Computed values

Mn₂Nb₅ (I4/mmm, No. 139) / DFT-r2SCAN / theoretical density 7.977 g/cc / mean nearest-neighbor separation 2.795 Å / length of lattice vector a 3.287 Å / cell length c 22.13 Å / mean distance between the manganese site and the 8 closest atoms 2.756 Å
MoPt2-type VNi₂ / DFT-r2SCAN / E_f -0.23 eV atom⁻¹
α-MoB2 (P6/mmm) / MS-PBEl / DOS near EF (about ±0.2 eV) 0.490 states/eV per atom / average Fermi velocity 6.507 10⁵ m/s
Ag₂BiGaS₄ (I4̄2m, No. 121), constrained to the Ag₂InGaS₄ lattice / GW (G0W0@r2SCAN) / calculated Eg^dir 2.037 eV
ordered In₀.₇₅Ga₀.₂₅P₀.₂₅As₀.₇₅ (P3m1, No. 156), biaxial ε∥ = +1.5%, (0001) plane / DFT-PBEsol / E_strain 4.489 meV per atom / ⟨σ∥⟩ (tension positive) 1.834 GPa
Fe3Ni (Immm), at 8 GPa / PBEsol+DMFT / calculated energy gap 0.00 eV
YIn₂AlAs₄ (I4/mmm, No. 139) / DFT-PBEsol / DOS near EF (about ±0.2 eV) 0.386 states/eV per atom
orthorhombic IrSi, +4.5% [010] uniaxial strain / DFT-r2SCAN / maximum first-shell bond length around iridium 2.586 Å / strain averaged over the two transverse directions -1.494 %
Zr₂PtS₆ (P3̄1m, No. 162) / M06-2X / photon energy at which the absorption coefficient reaches 10 μm⁻¹ 4.639 eV / R(589 nm) 20.28 % / refractive index at 589 nm 2.639 / optical constant k at λ = 589 nm 0.000 / refractive index at 193 nm 2.399 / optical constant k at λ = 193 nm 1.736
V₂MoGe₂ (P4/mbm, No. 127) / r2SCAN+D3(BJ)-ATM / calculated energy gap 0.00 eV
LiNbRhAl (F4̄3m, No. 216) / DFT-PBEsol / B0 162 GPa
K₂CdSn (Cmcm, No. 63) / DFT-PBEsol / lowest Γ-point phonon frequency excluding acoustic modes (imaginary reported as negative) 48.43 cm⁻¹
D022 NbAl₃ / HISS / volume per atom 15.6 Å3/atom
Hf2Ir2Co2SnAl (P-4m2) / DFT (LDA) (remark: doubtful: it includes the strain energy of another functional's geometry) / E_f -0.65 eV atom⁻¹
MnFe3Co (I4mm) / DFT-HSE06 / total magnetic moment per atom 2.79 μ_B/atom
RaTiF6 (R-3m) / DFT-HSE06 / calculated Eg^dir 6.814 eV
SnMn4Se2Te3 (I-4m2) / MACE-MPA-0 (machine-learned potential) (remark: without LO-TO splitting) / highest phonon wavenumber at q = 0 (without LO–TO splitting) 195 cm⁻¹
PdTl₂F₅ (P4/mmm, No. 123) / OFR2 / DOS near EF (about ±0.2 eV) 0.068 states/eV per atom
TaTi₂C₂ (P6₃/mmc, No. 194) / DFT (LDA) / DOS near EF (about ±0.2 eV) 0.642 states/eV per atom
Rb₄RuO₄ (C2/m, No. 12) / DFT-PBEsol (remark: doubtful: the gap is so narrow that the bands may be inverted) / electron effective mass 3.68 m₀
Rb2UBr6 (Fm-3m) / rVV10+U / volume per atom 36.0 Å3/atom
Mg₃Zn₃S₄Te₂ (P3m1, No. 156) / DFT-r2SCAN / length of lattice vector a 4.061 Å / cell length c 20.30 Å / theoretical density 3.737 g/cc / mean nearest-neighbor separation 2.440 Å
ordered Mg₀.₅Hg₀.₅Se₀.₂₅Te₀.₇₅ (R3m, No. 160) / MACE-MPA-0 (machine-learned potential) / G_Hill 13.73 GPa / Young's modulus E in the Hill approximation 36.45 GPa / ν (Hill average) 0.328 / longitudinal sound speed in the polycrystalline material 3.115 km/s / speed of sound (shear waves, polycrystal) 1.577 km/s / Debye temperature derived from elastic moduli 162.0 K
CO₂ (P4₂/mnm, No. 136) / LAK / median optical transition energy 10.06 eV